Compound & Space group & Case & Functional & Result & lab value \\
\hline
cubic perovskite KZnF$_3$ & Pm$\bar{3}$m, cubic & - & r²SCAN & lowest zone-centre optic mode frequency (negative when imaginary) 132.3 cm⁻¹; ε$_∞$ (isotropic average) 2.271; long-wavelength refractive index n$_∞$ averaged over polarisation directions 1.507; double refraction (n$_e$ − n$_o$) 0.000 & electronic permittivity = 2.34 (cubic perovskite), refractive index = 1.53 (at 589 nm) \\
Ru2Br3I3 & Amm2 & +0.8% biaxial strain in the (100) plane & PBE+D3(BJ) & longest Br–neighbour distance in the first coordination sphere 2.548 angstrom; (100) out-of-plane strain -0.206 % & - \\
ordered In$_{0.5}$Ga$_{0.5}$O & P$\bar{6}$m2, hexagonal & - & PBE+D3(BJ) & atomic volume 14.9 Å³/atom & - \\
Sr2NiCoO6 & P4/mmm & -2.4% biaxial strain in the (100) plane & PBE & net spin moment 0.39 Bohr magnetons per atom & - \\